Simulation summary

Formula, Space group, Case, Functional, Ionization energy [eV], expt.
KZnGaAs2, Pnma, (100) surface, r2SCAN+rVV10, 2.71, -
(011̄2) Pb₃Te₂Se surface, "P3̄m1, #164", -, r2SCAN+rVV10, 4.70, -
Sc3InO6, Pcca, (111) surface, DFT-r2SCAN, 6.33, -
CsRbMgCd2Te4, P212121, (100) surface, r2SCAN+rVV10, 4.57, -
half-Heusler ScNiSb, F-43m, "(110) surface, no spin", DFT-r2SCAN, 3.90, -
(111) pyrite-type tin(IV) oxide surface, "Pa3̄, #205", -, r2SCAN+rVV10, 8.05, SnO2 (P42/mnm): ionisation energy = 8.6 eV
(112̄3) YMg₃As₃ surface, "R3̄, #148", -, DFT-r2SCAN, 4.14, -
(101) Li₃CuO₂F₂ surface, "C2/m, #12", -, r2SCAN+rVV10, 5.91, -
(001) YSb₃Se₆ surface, "P2₁/c, #14", -, DFT-r2SCAN, 5.47, -
(110) HgCdTe₂ surface, "Cmmm, #65", -, r2SCAN+rVV10, 5.45, -
(100) BiAl₂Se₄ surface, "P4/nnc, #126", -, r2SCAN+rVV10, 6.25, -
(100) RaPo surface, "Fm3̄m, #225", -, r2SCAN+rVV10, 4.33, -
(101̄0) Ag₂InAlO₄ surface, "P3̄m1, #164", -, DFT-r2SCAN, 5.51, -
(011) SnGeO₄ surface, "P2/c, #13", -, DFT-r2SCAN, 8.17, -
FeB4, P42/nmc, "(100) surface, no spin", DFT-r2SCAN, 5.08, -
BePt4S5, I-4m2, (001) surface, DFT-r2SCAN, 5.87, -
(201̄) Mo₃Sb₂Te₃ surface, "C2/m, #12", -, r2SCAN+rVV10, 4.65, -
diyttrium trisulfide (Y₂S₃), "C2/m, #12", (101̄) facet, DFT-r2SCAN, 6.16, -
SnSi2O6, C2/c, (110) surface, DFT-r2SCAN, 7.58, -
(103̄) Ga₂AlAs₃ surface, "C2, #5", -, DFT-r2SCAN, 5.32, -
potassium metaaluminate (KAlO₂), "Pna2₁, #33", (110) facet, r2SCAN+rVV10, 3.40, -
(011) Ga₃OCl₅ surface, "P2₁/c, #14", -, r2SCAN+rVV10, 7.18, -
(100) AgAlSi₂As₄ surface, "I4̄, #82", -, DFT-r2SCAN, 4.97, -
(101) ZnB₁₂C₂ surface, "Imma, #74", -, DFT-r2SCAN, 4.86, -
(010) LaLuSc₂O₆ surface, "Pmc2₁, #26", -, DFT-r2SCAN, 5.42, -
Cu2CdSiS4, Pmn21, (010) surface, DFT-r2SCAN, 5.28, -
boron monosulfide (BS), "P6₃/mmc, #194", (0001) facet, r2SCAN+rVV10, 5.81, -
(0001) Sc₆WO₁₂ surface, "R3̄, #148", -, DFT-r2SCAN, 7.06, -
(110) CsTiBO₄ surface, "F4̄3m, #216", -, DFT-r2SCAN, 6.74, -
(101̄) Na₃BiSb₂Se₆ surface, "P1̄, #2", -, DFT-r2SCAN, 5.18, -
(101̄0) LiBa₆ScTe₄S₆ surface, "P3̄, #147", -, r2SCAN+rVV10, 3.75, -
(0001) ScInSe₂ surface, "R3̄m, #166", -, r2SCAN+rVV10, 4.33, -